Computed values

A Sb_Ta center in TaSn3S7Se (P3m1) (substitution level 1/4) was studied in rVV10, where its density of states within about 0.4 eV of the Fermi energy equals 0.181 states/eV per atom. Within DFT-LDA, a W_Cd center in chalcopyrite cadmium tin arsenide (substitution level 1/8) (remark: doubtful: it includes the strain energy of another functional's geometry) is found to have a substitution energy of 2.66 eV. Within DFT (PBEsol), YRuCo2Ga4 (R-3m) is found to have a density of states within about 0.4 eV of the Fermi energy of 0.606 states/eV per atom. Within r2SCAN meta-GGA, a (0 0 1) slab of Ba2GeO4 (barium orthogermanate) (I4/mmm) (thickness t = 12.9 Å) is found to have an E_vac − E_CBM of 0.55 eV. A Hf_Ca center in CaY2Al9 (R-3m) (substitution level 1/4) was studied in r²SCAN+SOC, where its density of states within about 0.4 eV of the Fermi energy equals 0.440 states/eV per atom. A H_i⁰ center in ordered ZnSe0.125Te0.875 (P3m1) (periodic cell with 48 atoms) was studied in r2SCAN meta-GGA, where its maximum host-atom displacement equals 0.977 Å. A V_Zr⁰ center (site 3 of 3) in Zr3Nb3C2N4 (P4mm) (periodic cell with 48 atoms) was studied in HSE06 hybrid DFT, where its density of states within about 0.4 eV of the Fermi energy equals 0.254 states/eV per atom. Within DFT (PBEsol), HfPd2Cu(1 1 0) surface (P4/mmm) (thickness t = 4.7 Å) (remark: doubtful) is found to have a work function φ of 4.27 eV. As measured, bulk BaTiO3 (tetragonal perovskite) has a band gap of 3.2 eV (approximate value). The (001) surface of BaTiO3 (C2/c) (5.9 Å film) was studied in DFT (PBEsol), where its computed band gap equals 3.79 eV. A V_N⁰ center (site 3 of 8) in Zn3Al2Sn3N8 (Pm) (periodic cell with 32 atoms) was studied in DFT-LDA, where its density of states within about 0.4 eV of the Fermi energy equals 0.140 states/eV per atom. Within DFT (PBEsol), BaAgSeF(1 0 0) surface (P4/nmm) (thickness t = 8.6 Å) is found to have an E_vac − E_CBM of 2.53 eV. Within vdW-DF3-opt1, Sc3Pt2Al (Immm) is found to have a density of states within about 0.2 eV of the Fermi energy of 0.665 states/eV per atom.